Computed values

r2SCAN gives MnInF3(100) (space group #12) (16.2 Å thick) (remark: not the ground state) a surface energy σ of 0.24 J/m².